Simulation summary

r²SCAN+SOC predicts that a neutral La interstitial in La2Au4InGa3 (P-4m2) (30-atom cell) has a density of states within about 0.4 eV of the Fermi energy of 0.438 states/eV per atom. optB88-vdW predicts that Ba2AuAg3Sn4 (P-4m2) has a density of states within about 0.4 eV of the Fermi energy of 0.495 states/eV per atom. N12 gives Co4PtNi3 (Pmma) a density of states within about 0.4 eV of the Fermi energy of 1.255 states/eV per atom, a near-EF spin polarization of -71.18 % and a highest spin magnetic moment among all atomic sites of 1.661 μ_B. r²SCAN+D3(BJ)-ATM gives Ti5GeSb2 (I4/mcm) a density of states within about 0.4 eV of the Fermi energy of 0.800 states/eV per atom. SCAN+rVV10 predicts that B substituting for N (next to 5 Sc and 1 Ti) in Sc2TiN3 (I4/mmm) (1 in 15) has a density of states within about 0.4 eV of the Fermi energy of 0.171 states/eV per atom. r2SCAN predicts that Cd substituting for Ag in PtAgBi6 (R-3) (1 in 4) (remark: doubtful) has a density of states within about 0.4 eV of the Fermi energy of 0.468 states/eV per atom. HSE06 gives Ni substituting for Pd (site 1 of 4) in Pd9Al2Bi (P4/mmm) (1 in 36) a density of states within about 0.4 eV of the Fermi energy of 0.415 states/eV per atom. HSE06 gives a neutral vacancy on the S sublattice (site 5 of 5) in ordered PtS1.25Te0.75 (Pm) (24-atom cell) a density of states within about 0.4 eV of the Fermi energy of 0.218 states/eV per atom. r2SCAN predicts that In substituting for Ag in Mg4La5Ag (P4/mmm) (1 in 4) has a density of states within about 0.4 eV of the Fermi energy of 1.007 states/eV per atom. SCAN+rVV10 predicts that Pd substituting for Pt in BaPtGe3 (I4mm) (1 in 5) has a density of states within about 0.4 eV of the Fermi energy of 0.331 states/eV per atom. r2SCAN predicts that Ni3Ag3Sn2 (Pmm2) has a density of states within about 0.4 eV of the Fermi energy of 0.588 states/eV per atom. rVV10 predicts that a neutral S vacancy (site 2 of 4) in TaTi2SnS8 (C2/m) (24-atom cell) has a density of states within about 0.4 eV of the Fermi energy of 0.591 states/eV per atom. r2SCAN gives Hf3Si (Pm-3n) a density of states within about 0.4 eV of the Fermi energy of 1.018 states/eV per atom. rev-vdW-DF2 predicts that D03 trimanganese silicide (remark: doubtful) has a density of states within about 0.4 eV of the Fermi energy of 0.988 states/eV per atom, a near-EF spin polarization of 63.50 % and a highest spin magnetic moment among all atomic sites of 2.169 μ_B. In the lab, it shows an ordered moment of 2 μB (Heusler type, for Mn, Mn I site, approximate). r2SCAN gives a neutral O interstitial defect in Ir8Pt (I4/mmm) (27-atom cell) a density of states within about 0.4 eV of the Fermi energy of 0.942 states/eV per atom. PBEsol predicts that TiVWFeCo8 (Cm) has a density of states within about 0.4 eV of the Fermi energy of 1.214 states/eV per atom and a formation energy referenced to the R3m phases of TiVWCo9 and TiVWFe9 of 3.498 meV per atom. r²SCAN+SOC gives a neutral vacancy on the Pd sublattice (site 1 of 3) in Sr2MgPd4Sb3 (P-4m2) (30-atom cell) a density of states within about 0.4 eV of the Fermi energy of 0.421 states/eV per atom. r2SCAN gives Ge substituting for Si (6-fold site) in BaAu6Si8 (R-3) (1 in 16) a density of states within about 0.4 eV of the Fermi energy of 0.341 states/eV per atom. r2SCAN predicts that P substituting for N (site 1 of 3) in ordered W0.4Mo0.6N (P-6m2) (6.67% P) has a density of states within about 0.4 eV of the Fermi energy of 0.469 states/eV per atom. HISS predicts that ZrNbTe4 (P-3m1) has a density of states within about 0.4 eV of the Fermi energy of 0.368 states/eV per atom. v2-sregTM predicts that P substituting for N in LaIrSiN (P4/nmm) (1 in 8) has a density of states within about 0.4 eV of the Fermi energy of 0.297 states/eV per atom. AM05 gives neutral Sb on the Zr site (8-fold site) in Zr5Sb3 (P6_3/mcm) (48-atom cell) a density of states within about 0.4 eV of the Fermi energy of 0.835 states/eV per atom. r2SCAN predicts that N substituting for O in Sc6Al2O (Fm-3m) (1 in 4) has a density of states within about 0.4 eV of the Fermi energy of 0.927 states/eV per atom. HSE06 predicts that Sb substituting for Sn (site 3 of 4) in Sn4Ge11Si (P3m1) (1 in 12) has a density of states within about 0.4 eV of the Fermi energy of 0.160 states/eV per atom.